DFT results

When Zr0.9Ta0.1O2.05 glass is calculated with r2SCAN+rVV10 (remark: a learned potential made the glass), the mean Born charge (O) is -2.58 e, the mean Born charge (Ta) is 6.03 e and the mean Born charge (Zr) is 5.20 e.

When amorphous Si52Sr40Mg8 oxide is calculated with r2SCAN+rVV10 (remark: a learned potential made the glass), the density is 3.410 g/cm³, the Young's modulus is 64.894 GPa, the mean coordination of the cations is 5.225, the mean bond length is 2.166 Å and the formation energy is -3.166 eV/atom.

We ran r2SCAN+rVV10 on Si–C–H glass (24 at.% Si, 70 at.% C and 6 at.% H, mass density 2.014 g cm⁻³) (remark: a learned potential made the glass; this method failed its lab check; its conductivities tend to be low) and found that its Allen-Feldman thermal conductivity (600 K) is 1.15 W/(m K).

We ran r2SCAN+rVV10 on Hf0.67Mg0.33OxNy glass (N/(N+O) = 0.13) (remark: a learned potential made the glass) and found that its mean Born charge (Hf) is 4.82 e, its mean Born charge (Mg) is 2.11 e, its mean Born charge (N) is -2.99 e and its mean Born charge (O) is -2.43 e.